First-principles data

Zr2Ni2IrPtAl2 in P-4m2 was studied in r²SCAN, where its quadrupole coupling size (Ir) equals 14.1 MHz, its highest NQR line (Ir) equals 7.69 MHz, its field gradient Vzz (Pt) equals -2.88 ×10²¹ V/m², its field gradient's asymmetry (Pt) equals 0.02 and its field gradient's asymmetry (Al) equals 0.06.

Within r²SCAN, Zr3NiPtAuAl3 in P-6 is found to have a quadrupole coupling size (Au) of 102 MHz and a highest NQR line (Au) of 51.0 MHz.

hexagonal Gd<sub>3</sub>OsAl<sub>3</sub>Ge<sub>2</sub> in P-62m was studied in r²SCAN, where its quadrupole coupling size (Os) equals 175 MHz and its highest NQR line (Os) equals 87.5 MHz.

BaCa2Au in Cmcm was studied in r²SCAN, where its quadrupole coupling size (Ca) equals 0.425 MHz, its highest NQR line (Ca) equals 0.087 MHz, its field gradient Vzz (Au) equals 12.9 ×10²¹ V/m², its field gradient's asymmetry (Au) equals 0.60, its quadrupole coupling size (Au) equals 170 MHz and its highest NQR line (Au) equals 90.0 MHz.

Within r²SCAN, tetragonal Sc<sub>3</sub>NiIr<sub>2</sub> in P4/mmm is found to have a quadrupole coupling size (Ir) of 168 MHz and a highest NQR line (Ir) of 83.8 MHz.

Within r²SCAN, orthorhombic SrAu<sub>2</sub> in Imma is found to have a quadrupole coupling size (Au) of 269 MHz and a highest NQR line (Au) of 135 MHz.

Within r²SCAN, hexagonal CaAu<sub>6</sub>Zn<sub>2</sub> in P6/mmm is found to have a quadrupole coupling size (Au) of 302 MHz and a highest NQR line (Au) of 152 MHz.

Within r2SCAN+rVV10, rhombohedral Ba<sub>2</sub>Pd<sub>2</sub>Ga in R-3m is found to have a quadrupole coupling size (Pd) of 119 MHz, a highest NQR line (Pd) of 35.7 MHz, a field gradient Vzz (Ga) of 8.13 ×10²¹ V/m², a field gradient's asymmetry (Ga) of 0.00, a quadrupole coupling size (Ga) of 33.6 MHz and a highest NQR line (Ga) of 16.8 MHz.

Within r²SCAN, tetragonal Sc<sub>2</sub>IrSi<sub>2</sub> in P4/mbm is found to have a quadrupole coupling size (Ir) of 116 MHz, a highest NQR line (Ir) of 57.8 MHz, a field gradient Vzz (Si) of 2.13 ×10²¹ V/m² and a field gradient's asymmetry (Si) of 0.27.

orthorhombic Na<sub>2</sub>LiHgBr<sub>5</sub> in Cmc2<sub>1</sub> was studied in r2SCAN+rVV10, where its quadrupole coupling size (Hg) equals 90.0 MHz and its highest NQR line (Hg) equals 45.3 MHz.

trigonal Sr<sub>3</sub>Cu<sub>2</sub>IrO<sub>9</sub> in P-3m1 was studied in r²SCAN, where its quadrupole coupling size (Ir) equals 7.49 MHz and its highest NQR line (Ir) equals 3.74 MHz.

Within r²SCAN, tetragonal CaAuAl<sub>6</sub> in P4/mmm is found to have a quadrupole coupling size (Au) of 3.44 MHz and a highest NQR line (Au) of 1.72 MHz.